(001) PbPd$_2$Sm surface (Pmma, no. 51) / r²SCAN / vacuum work function 3.85 eV
Ba4CaSiOTe2 (I4/mcm), face: (0 0 1) / r²SCAN+rVV10, with faces that a learned potential relaxed and DFT didn't / 5 nm particle formation energy from slabs optimized with a machine learning potential rather than DFT -1.509 eV per atom
(111) K$_2$SbOF$_5$ surface (C2/m, no. 12) / r²SCAN+rVV10 / surface energy γ 0.30 J m⁻²
SnGa$_2$ZnAs$_4$ (I-4, no. 82) / r²SCAN+rVV10 / calculated density 5.46 g/cm^3 / decomposition energy (negative if stable) 3 meV atom⁻¹ / energy of cohesion 3.27 eV per atom
ScSnS2Br (Pnma) / the Wannier-Mott model (on r²SCAN's masses and permittivity) (remark: by the Wannier-Mott model) / calculated exciton binding energy included in the optical gap 0.16 eV
BiY$_2$O$_2$ (P-3m1, no. 164) / r²SCAN / calculated density 7.13 g/cm^3 / decomposition energy (negative if stable) 108 meV atom⁻¹ / energy of cohesion 6.08 eV per atom / DOS at E$_F$ 0.25 per eV per atom
Cd$_2$Os$_2$Ti$_3$ (I4/mmm, no. 139) / r²SCAN / ΔE$_f$ -0.42 eV per atom
ZnCdSi$_2$P$_4$ (I-4, no. 82) / HSE06 / calculated minimum direct band gap 2.12 eV / calculated fundamental gap including spin–orbit effects 2.11 eV / calculated density 3.69 g/cm^3 / decomposition energy (negative if stable) 11 meV atom⁻¹
HfMgSe$_3$ (R-3, no. 148), interstitial copper atom / r²SCAN+rVV10 (remark: may include the filling of a band) / single-atom copper binding energy in the host -1.17 eV
Pb$_3$O$_4$ (P4$_2$/mbc, no. 135) / G0W0@r²SCAN (with r²SCAN's spin-orbit coupling added) / calculated minimum direct band gap (G0W0+SOC) 2.52 eV / calculated G₀W₀+SOC gap difference E$_g$(direct) − E$_g$(fundamental) 0.05 eV
BaTlI$_3$ (Cmcm, no. 63) / r²SCAN / net magnetic moment μ 0.00 μB/atom
InSbO2F4 (P21/c) / r²SCAN+rVV10 / calculated density 5.63 g/cm^3 / decomposition energy (negative if stable) 40 meV atom⁻¹ / energy of cohesion 4.11 eV per atom
Ba4Mn3Ti(P2O7)4 (P1) / r²SCAN+U (remark: the magnetic order is undecided) / net magnetic moment μ 0.16 μB/atom
GaHg$_2$LiSe$_4$ (Pna2$_1$, no. 33) / r²SCAN / volume 26.2 A^3/atom
W$_2$TaNaN$_4$ (R-3m, no. 166) / r²SCAN+rVV10 / K$_0$ 255 GPa
Mg$_{39}$PbO$_{40}$ (P-1, no. 2) / HSE06 / calculated fundamental gap including spin–orbit effects 4.05 eV